Q: What does r²SCAN give for Nb2V4W3 in P-3m1, trigonal?
A: The width of hyperbolic range is 0.00 eV and the mean interband ε2 from 800 to 2500 nm is 25.

Task: estimate the r²SCAN+U+rVV10 shifted to the HSE06 gap result for Tl2PbMnBr6 in R-3, rhombohedral.
Answer: refractive index at 589 nm (across c) 2.26 and refractive index at 589 nm (along c) 2.17